Simulation summary

Compound	Symmetry	Functional	Enthalpy of formation [eV atom⁻¹]
BiPaO$_4$	I4$_1$/amd, No. 141	r2SCAN	-2.84
TlPt3O4	Fm-3m	r2SCAN	-0.68
NiAl2Te4	R-3m	r2SCAN+rVV10	-0.40
CrTaO$_4$ (chromium tantalate)	I4$_1$md, No. 109	r2SCAN+rVV10	-2.88
In$_8$V$_7$O$_{28}$(NO$_4$)	Cmm2, No. 35	r2SCAN	-2.05
K$_8$Zn$_{11}$GeS$_{16}$	C2, No. 5	r2SCAN	-1.09
KC$_3$ON$_4$H	P2$_1$/c, No. 14	r2SCAN	-0.47
Ba2HfZrO6	Fm-3m	HSE06	-3.44
NaHfTi$_2$N$_4$	P3m1, No. 156	r2SCAN	-1.59
Cu2WS4	P-42m	r2SCAN	-0.55
W3MnIr4	P2/m	r2SCAN	-0.32
Zr$_2$RuPd$_2$	I4/mmm, No. 139	r2SCAN	-0.74